compound	symmetry	case	method	remark	result
Au2BaP4	Fddd, No. 70	-	mBJ	-	calculated band gap 0.75 eV
Au13Pd3	Amm2, No. 38	neutral Au vacancy (site 3 of 7), calculated in a cell of 32 atoms	HSE06	-	density of states within about 0.4 eV of the Fermi level 0.237 states/eV per atom
CuRh3Ti2	P-3m1, No. 164	-	HSE06	-	density of states within about 0.4 eV of the Fermi level 0.218 states/eV per atom
Re7Si6U4	Im-3m, No. 229	Ga on the Si site, site fraction 1/12	HSE06	-	density of states within about 0.4 eV of the Fermi level 0.482 states/eV per atom
Al5Co6Ge	Cmmm, No. 65	Cu on the Co site (14-fold site), doped with 16.7% copper	LDA	doubtful: the result may owe much to the strain of another method's geometry	net spin moment of the cell 1.05 μB; largest spin moment on one atom 0.315 μB
ordered Cd0.375Zn0.625S0.5Se0.5	P3m1, No. 156	P on the Se site (site 1 of 4), site fraction 1/12	HSE06	-	calculated widest gap near the Fermi level 1.626 eV; calculated gap between filled and empty levels 0.000 eV
inverse Heusler CoFe2Si(110) slab	-	7.8 Å thick layer	r²SCAN	-	largest spin moment on one atom 2.992 μB
rock-salt columbium carbide	Fm-3m, No. 225	La on the Nb site, site fraction 1/27	GGA-PBEsol	doubtful	substitution energy 3.89 eV
CCrMoN	P3m1, No. 156	-	HSE06	-	density of states within about 0.2 eV of the Fermi level 0.286 states/eV per atom
GaAl3PAs3	Pmm2	Zn substituting for Ga, 1 in 4	GGA-PBEsol	-	calculated widest gap near the Fermi level 1.211 eV; calculated gap between filled and empty levels 0.000 eV
Ge5Sn	P63mc, No. 186	B on the Ge site (site 3 of 5), site fraction 1/40	r²SCAN	-	lattice constant a 4.066 Å; lattice constant c 20.32 Å; mean distance from the doped site to its 4 nearest neighbours 2.203 Å; change in volume per atom -2.556 %
ordered Mg0.5Cd0.5I2	P2/m, No. 10	freestanding sheet, 1-layer-thick film	HSE06+D3	-	electron affinity 3.67 eV
Ir2Si(001) slab	Pnma, No. 62	3.8 Å thick layer	N12	-	density of states within about 0.2 eV of the Fermi level 1.220 states/eV per atom
Ga3Al2N3SbAs	Cm	-	GGA-PBEsol	doubtful	density of states within about 0.4 eV of the Fermi level 0.153 states/eV per atom
NaTlSbCl6	P312	neutral Tl interstitial, 27-atom cell	LDA	-	density of states within about 0.4 eV of the Fermi level 0.017 states/eV per atom
F6GeLiRb	P312, No. 149	-	SevenNet-l3i5 (machine-learned potential)	-	volume 16.2 Å³/atom
PtTe	R-3m, No. 166	Cr on the Pt site, site fraction 1/14	r²SCAN	-	density of states within about 0.4 eV of the Fermi level 0.464 states/eV per atom; spin polarisation near the Fermi level -0.55 %; net spin moment of the cell 2.893 μB; largest spin moment on one atom 3.165 μB
S4SnZr(100) slab	P21, No. 4	12.5 Å thick layer	r2SCAN+D3(BJ)-ATM	-	surface energy 0.59 J/m2
NaCl-type indium monophosphide	-	Ir on the In site, doped with 25% iridium	PBEsol+SOC	-	density of states within about 0.4 eV of the Fermi level 0.415 states/eV per atom
Ti4NbN4	I4/m	-	r2SCAN+rVV10	-	volume 10.6 Å³/atom
In4Mg5Pd4	P-1, No. 2	neutral antisite Pd on the In sublattice, calculated in a cell of 26 atoms	GGA-PBEsol	-	density of states within about 0.4 eV of the Fermi level 0.319 states/eV per atom
AsBi3Sb4U4	I-42m, No. 121	-	PET-OMat-S (machine-learned potential)	-	shear modulus (Hill average) 31.76 GPa; Young's modulus (Hill average) 82.73 GPa; highest zone-centre vibration of the computed cell 148.4 cm⁻¹; energy of mixing from USbBi and USbAs in the P4/nmm structure 14.53 meV/atom; Poisson's ratio (Hill average) 0.302; longitudinal speed of sound in a polycrystal 3.229 km/s
zinc metagermanate ilmenite	-	-	revPBE0	-	calculated widest gap near the Fermi level 5.101 eV; calculated gap between filled and empty levels 5.101 eV
MoSb4V	Cm, No. 8	W on the Mo site, site fraction 1/6	r2SCAN+SOC	doubtful: it includes the strain energy of another functional's geometry	substitution energy 0.78 eV
Ag2CuSe4Sn(100) slab	I-42m, No. 121	14.2 Å thick layer	GGA-PBEsol	-	surface energy 0.54 J/m2
TaTiMoPt	I4/mmm	-	HSEsol	-	density of states within about 0.4 eV of the Fermi level 0.496 states/eV per atom; energy of mixing from Ti2MoPt and Ta2MoPt in the P4/mmm structure -26.06 meV/atom
C4Ti2VW	-	(11-20)-oriented film, thickness ≈ 8 Å, Ta substituted for the outermost Ti	SOGGA	-	density of states within about 0.2 eV of the Fermi level 0.494 states/eV per atom
AlAu2CaGa(100) slab	P4/nmm, No. 129	6.5 Å thick layer	MACE-MPA-0 (machine-learned potential)	-	surface energy 0.77 J/m2
C2Hf3NbSi2	P3m1, No. 156	neutral antisite Nb on the Hf sublattice (site 1 of 3), 32-atom supercell, referenced to the pure elements	OFR2	-	defect formation energy 0.42 eV
Ir2SbSnSr(100) slab	P4/nmm, No. 129	6.6 Å thick layer	r²SCAN	-	surface energy 0.98 J/m2
Cd3Hg3S5Se	P1	neutral S interstitial, 36-atom cell, from the pure elements	r²SCAN	-	defect formation energy 1.41 eV
ordered AlAs0.8Sb0.2	Imm2, No. 44	neutral antisite Sb on the Al sublattice (next to 4 As), 30-atom supercell, referenced to the pure elements	LDA	doubtful: it includes the strain energy of another functional's geometry	defect formation energy 2.34 eV